Computed values

| Formula | Space group | Functional | Result |
|---|---|---|---|
| Pd6CdSb | P4/mmm | PET-OMAD-S (machine-learned potential) | E_form -0.38 eV per atom |
| BaAl2Hf2O8 | P-3 | r2SCAN | elastic constant C13 52.76 GPa; elastic constant C33 95.34 GPa; elastic constant C44 21.18 GPa; Poisson's ratio (Voigt–Reuss–Hill average) 0.345; longitudinal sound speed in the polycrystalline material 4.662 km s⁻¹; polycrystalline transverse sound velocity 2.266 km s⁻¹ |